| Formula | Case | Functional | Remark | Core-level Zr 3d5/2 binding-energy shift (relative to the substrate's own line) [eV] |
|---|---|---|---|---|
| ZrO2(001) (monoclinic, clean surface) | surface Zr atom (bonded to 6 O, and to Cl of the adsorbate; 1.1 Å below the adsorbate-free surface's top heavy atom) beside reacted SiMe3Cl (split into C3H9Si (on O) and Cl (on Zr)), coverage 0.93 per nm² | HSE06 ΔSCF on r2SCAN+rVV10 geometries | its lab check passed, but had no case like this; the surface is metastable, as it has a lower form; other products may be lower; less sure for a transition metal in a compound | -0.14 |